DFT results

* Sc3ZrN4 [Cmmm]: r²SCAN theoretical density 5.08 g/cm³, energy relative to the most stable decomposition products -1 meV per atom, cohesive energy (E_coh) 6.78 eV atom⁻¹, N(E_F) 0.15 per eV per atom
* Zr4N3 [C2/m]: r²SCAN theoretical density 6.97 g/cm³, energy relative to the most stable decomposition products 1 meV per atom, cohesive energy (E_coh) 7.01 eV atom⁻¹, N(E_F) 0.36 per eV per atom
* ErMgPd [P-62m]: r²SCAN theoretical density 7.86 g/cm³, energy relative to the most stable decomposition products -16 meV per atom, N(E_F) 0.73 per eV per atom
* Sr4SnN4 [P-1]: r2SCAN+U theoretical density 5.01 g/cm³, energy relative to the most stable decomposition products 30 meV per atom
* MnSc2S4 [Fd-3m]: r²SCAN theoretical density 3.04 g/cm³, energy relative to the most stable decomposition products -14 meV per atom, cohesive energy (E_coh) 5.20 eV atom⁻¹; vs experimental value: density = 3.03 g/cm³ (spinel, X-ray density, X-ray diffraction)
* Ag2ZnSiS4 [Pc]: r²SCAN theoretical density 4.36 g/cm³, energy relative to the most stable decomposition products -15 meV per atom, cohesive energy (E_coh) 3.58 eV atom⁻¹; vs experimental value: density = 4.366 g/cm³ (monoclinic, calculated from X-ray cell)
* double perovskite Ca2InTaO6: r²SCAN theoretical density 6.28 g/cm³, energy relative to the most stable decomposition products -12 meV per atom, cohesive energy (E_coh) 6.14 eV atom⁻¹
* BaCrReO6 [P312]: r²SCAN theoretical density 5.95 g/cm³, energy relative to the most stable decomposition products 39 meV per atom, cohesive energy (E_coh) 5.66 eV atom⁻¹